Computed values

* ordered InAs0.5Sb0.5 (P-4m2, #115): WC minimum optical phonon frequency ω_min at the Γ point (imaginary modes negative) 40.28 cm^-1
* InAlPAs (Pm): r2SCAN (remark: doubtful: it includes the strain energy of another functional's geometry) heat of formation -0.52 eV/atom
* GeSn2N4 (Pm): PBEsol (remark: without LO-TO splitting) highest-frequency Γ mode without LO–TO splitting 831 cm^-1
* As2 Ba1 Ni1 Pd1 (I-4m2, #119), (110) biaxial strain, ε = +1%: PBEsol unit cell dimension a 4.267 Å, c lattice constant 11.35 Å, D_calc 7.271 g/cm^3, mean nearest-neighbour distance 2.634 Å, min. As–1NN distance 2.438 Å, maximum first-shell bond length around arsenic 2.438 Å